Calculated properties

We ran GGA-PBE on the (010) surface plane of Ru₂P [Pnma, No. 62] (7.7 Å slab) and found that its work function is 4.87 eV. We ran GGA-PBEsol on Nb(W) in Cu₅W [P6₃22, No. 182] (with 16.7% niobium) and found that its density of states within about 0.4 eV of the Fermi level is 0.644 states/eV per atom. When the (100) surface plane of In₃P₂Sb [I4̄m2, No. 119] (8.8 Å slab) is calculated with GGA-PBE, the surface energy is 0.43 J/m². When the (110) surface plane of NiRu [P4/mmm, No. 123] (12.8 Å slab) is calculated with PW91 (remark: doubtful: it includes the strain energy of another functional's geometry), the surface energy is 2.49 J/m². When the (110) surface plane of NaCl-type RbBr (14.9 Å slab) is calculated with r²SCAN, the ionization energy is 5.70 eV. When the (112̄0) surface plane of ordered Rb₀.₅K₀.₅Cl [R3̄m, No. 166] (4.5 Å slab) is calculated with GGA-PBEsol, the ionization energy is 5.98 eV. When the (112̄0) surface plane of ordered Sc₀.₅Al₀.₅N [P3m1, No. 156] (10.0 Å slab) is calculated with PET-OMat-S (machine-learned potential), the surface energy is 1.34 J/m². We ran HSE06@PBE on the (110) surface plane of zincblende CdSe [F4̄3m, No. 216] (4.4 Å slab) and found that its computed band gap is 2.66 eV. In experiments on bulk CdSe (zincblende, F-43m), the band gap is 1.7 eV (300 K). When Cs(K) in BiKF₆ [Ia3̄, No. 206] (1 in every 4 substituted) is calculated with PBEsol+D3(BJ) (remark: doubtful: it includes the strain energy of another functional's geometry), the substitution energy is -0.07 eV. We ran GGA-PBE on the (110) surface of orthorhombic tridymite (SiO2) [C2221] (4.4 Å film) and found that its electron affinity is 2.97 eV. Measurements on SiO2 (amorphous) find an electron affinity of 0.9 eV (300 K, approximate). We ran GGA-PBE on K4Li2AsP [Amm2] and found that its density is 1.923 g/cm³, its mean distance to the nearest neighbour is 2.898 Å, its lattice constant a is 5.935 Å, its lattice constant b is 10.03 Å, its lattice constant c is 8.014 Å and its mean distance from As to its 2 nearest neighbours is 2.490 Å. We ran PBE+D3(BJ) on a sheet of 4H-SnS2 [P63mc] (2 layers) and found that its ionization energy is 6.72 eV. Experiment gives SnS2 (P-3m1) an ionisation energy of 6.54 eV.